Simulation summary

- bare Ru(0001), reaction Hf(NEtMe)4 → C12H31HfN4* + H* (by C-H scission; Hf(NEtMe)4 = tetrakis(ethylmethylamido)hafnium) at a full inhibitor layer of aniline (bound by aniline → C6H6N* + ½ H2; 1.9 per nm²), less one molecule per cell,, 1.57 nm² cell, gas at 10 Pa: transition-state theory on rev-vdW-DF2//r2SCAN+rVV10 (remark: not checked against measurements; with estimated vibrations) Arrhenius activation energy for reaction from the adsorbed state (250 °C) 0.52 eV, log10 of the forward rate constant from the adsorbed state (s⁻¹) at 250 °C 8.1, log10 of the back-reaction rate constant in s⁻¹ at 250 °C 6.7, log10 of the reactive sticking probability at 250 °C 0.0
- zinc blende Al0.75Sc0.25N with In on 16.7% of the cation sites, stress-free, one quasi-random Al28Sc12In8N48 cell: r2SCAN+rVV10 (remark: not checked against measurements) relative energy with respect to the wurtzite phase 82.1 meV per formula unit
- gas-phase reaction MnCp(CO)2(N2) → MnCp(CO)2 + N2: PBE0-D3(BJ) (remark: this method missed its lab check; a ground state's spin is unsure) bond dissociation enthalpy at 298 K 90.5 kJ/mol, entropy change of the reaction at 298 K and 1 bar 172 J/(mol K)
- a 7-layer stack of WSe2 in AbA BcB CaC AbA BcB CaC AbA stacking, sites lettered from the bottom, anions in capitals: HSE06 on r2SCAN+rVV10 geometries (remark: not checked against measurements) theoretical band-gap energy 1.51 eV
- quartz (SiO$_2$) in P3$_2$21, hydrogen interstitial (H$_{i}$), net magnetization 0 μB (q = +1), 1 μB (q = 0): r2SCAN (remark: a lower electronic state was found; one charge is never the lowest (negative U); one vibration describes it poorly; such barriers missed their lab check, and real ones can be far lower) classical barrier for hole capture at charge state 0 (configuration-coordinate diagram) 0.04 eV
- CH$_3$C(CH$_3$)N(ads) → CH$_3$C(CH$_2$)N(ads) + H(ads) on Al-terminated Al$_3$Ta(110): harmonic transition-state theory on optB88-vdW//rev-vdW-DF2 (remark: the same calculation in rev-vdW-DF2 missed its lab check on barriers) log10 k$_{fwd}$ (s⁻¹) at 200 °C 2.3, log10 k$_{fwd}$ (s⁻¹) at 300 °C 3.9, log10 k$_{fwd}$ (s⁻¹) at 400 °C 5.1, log₁₀(k_−1/s⁻¹), reverse step, per site with θ = 1 for each reacting adsorbate, T = 300 °C 9.2
- scandium-doped wurtzite AlN (4.17% of cation sites), no applied stress, one SQS realization with cell contents Al$_{46}$Sc$_2$N$_{48}$: PBEsol (remark: the same calculation in r2SCAN+rVV10 missed its lab check) ordinary component of the high-frequency dielectric tensor, E ⊥ c 4.65, high-frequency dielectric constant parallel to the c axis 4.89
- monoclinic ZrO2 in P21/c, interstitial C, charge +4, atom: O with 1 C at 1.29 Å and 3 Zr at 2.28 to 2.39 Å, 1.3 Å from the defect: PBEsol ΔSCF on r2SCAN geometries (remark: such values missed their lab check) oxygen 1s core-electron binding energy minus its value at the same site in the defect-free lattice 4.08 eV, O 1s core-level shift with respect to the site-averaged pristine bulk value 3.86 eV
- InAl$_7$N$_8$ in Cm, nickel replacing aluminum (Ni$_{Al}$), atomically ordered alloy, substitution at the 2a Wyckoff site, 4 neighbouring N atoms, average site–N distance 1.91 Å, atoms exchanged with the pure elements: r2SCAN with HSE06 band edges (remark: not checked against measurements) energy of defect formation with the Fermi level at the gap centre 4.88 eV, q minimizing the formation energy E$_f$(q) at E$_F$ = E$_g$/2 above the VBM 0.00 e
- Al adatom on Al/Au-terminated fluorite AuAl2(110), unreconstructed: PBEsol (remark: not checked against measurements; this ideal face wouldn't be stable in equilibrium) effective formation energy (stoichiometric bulk reference, 300 °C) -0.12 eV
- Cl-passivated Ge(001)-(2×1), reaction SiH4(g) + Cl* → SiH3* + HCl(g) (exchange with a surface group; the two bonds swap partners) at a surface Ge atom, 2.56 nm² simulation cell: r2SCAN+rVV10 interatomic distance of the newly created Si-Ge bond in the reaction product 2.39 Å
- the gas-phase ion-pair formation e⁻ + ZnH(OH) → Zn(OH)⁺ + H⁻ + e⁻: B2GP-PLYP-D3(BJ)//ωB97X-D3(BJ) (remark: not checked against measurements) thermodynamic energy threshold E$_{thr}$ at 0 K 11.52 eV